Calculated properties

We ran GGA-PBEsol on Mg3Zn5O8 (P3m1) and found that its hole effective mass (harmonic mean over directions) is 0.873 m0.

We ran WC on BiSnCuPd (P3m1, no. 156) and found that its density of electronic states g(E) within roughly 0.2 eV on either side of the Fermi level is 0.392 states/eV per atom and its Fermi-surface average of v<sub>F</sub> is 9.366 10⁵ m/s.

When Al<sub>3</sub>GaN<sub>4</sub> (Cm, no. 8) is calculated with GGA-PBEsol, the shortest N–neighbor distance in the first coordination shell is 1.885 angstrom and the longest N bond length in the first coordination shell is 1.952 angstrom.

When BiSnCuCo (P3m1, no. 156) is calculated with GGA-PBE, the atomic volume is 19 A^3/atom.